| compound | symmetry | case | functional | remark | result |
|---|---|---|---|---|---|
| α-cristobalite SiO2(101) with 4.9 single silanols per nm² | - | band of the O-H stretch of OH bonded to Si (one mode per cell) at the reacting site before the step Sn-O-H* + HfCl4 → Sn-O-HfCl3* + HCl (earlier: SnCl4 binds at O-H and loses Cl as HCl, then H2O replaces the grafted group's Cl with OH, releasing HCl (three times)), 1.6 nm² cell | r²SCAN+rVV10 | such values missed their lab check in r2SCAN+rVV10 | harmonic wavenumber 3800 cm-1; anharmonic wavenumber (Morse estimate) 3613 cm-1; harmonic wavenumber with D in place of H 2767 cm-1 |
| 4H-SiC | - | arsenic–nitrogen complex (As_Si–Nᵢ), 4H polytype, charge +1, C1 symmetry, local vibrational mode: the highest of 4, mainly a stretch of C-N | PBEsol at r²SCAN's lattice | - | harmonic wavenumber 1389 cm-1 |
| amorphous InGaZnO4 with 6.9 OH per nm² | - | band of the Ga-O stretch of OH bonded to Ga (mixed with the rock of CH3 bonded to Ga; the higher in wavenumber of 2 such; one mode per cell) at the reacting site before the step O-GaMe2* + H2O → O-GaMe(OH)* + CH4 (earlier: GaMe3 binds at O-H and loses Me as CH4), 1.2 nm² cell | r²SCAN+rVV10 | such values missed their lab check in r2SCAN+rVV10; one small patch, and a learned potential made the glass | harmonic wavenumber 693 cm-1 |
| cubic Sc2O3 | Ia-3 | vacancy of O next to interstitial H, charge 0, C1 symmetry, local vibrational mode: the highest of 2 | r²SCAN | the H fills the vacancy | harmonic wavenumber 1293 cm-1; harmonic wavenumber (D in place of the defect's H) 921 cm-1 |
| (0001) surface of β-Si₃N₄ bearing 6.0 NH₂ and 6.0 NH per square nanometer | - | band of the Hf-N stretch of NH2 bonded to Hf (the lower in wavenumber of 2 such; one mode per cell) at the reacting site before the step N-HfCl(NH2)2* + NH3 → N-Hf(NH2)3* + HCl (earlier: HfCl4 binds at N-H and loses Cl as HCl, then NH3 replaces the grafted group's Cl with NH2, releasing HCl (twice)), A_cell = 1.5 nm² | r²SCAN+rVV10 | such values missed their lab check in r2SCAN+rVV10; less sure, as it couples to atoms that were held | harmonic wavenumber 486 cm-1 |
| alpha-Al₂O₃ | No. 167 | carbon–magnesium complex (C_Al–Mg_Al), charge -1, C1 symmetry, local vibrational mode: the 2nd highest of 2 | r²SCAN | its lab check passed, but had no case like this | harmonic wavenumber 1032 cm-1; harmonic wavenumber (¹³C in place of ¹²C at the defect's C) 1005 cm-1 |
| ZB GaAs | - | nitrogen interstitial (Nᵢ), charge +1, Cs symmetry, local vibrational mode: the highest of 3, mainly a stretch of Ga-N | PBEsol at r²SCAN's lattice | the structure may be metastable in r2SCAN | harmonic wavenumber (64-site cell, one k-point) 660 cm-1 |
| bare TiN(100) | - | band of the Ti-N stretch of N bonded to Mo and five Ti (one mode per cell) at the reacting site after the step MoO2Cl2 → MoO2Cl* + Cl*, A_cell = 1.2 nm² | rev-vdW-DF2 | such values missed their lab check in r2SCAN+rVV10; the product may have lower forms | harmonic wavenumber 448 cm-1 |